{"compound": "O at the Σ17 (410)[001] symmetric tilt grain boundary in fcc Cu", "system": "boundary loaded with 1.26 solute atoms per nm²", "method": "PBEsol", "remark": "the same calculation in r2SCAN missed its lab check", "segregation energy from its most stable site in bulk Cu (negative if bound) (most stable site) [eV]": -1.28}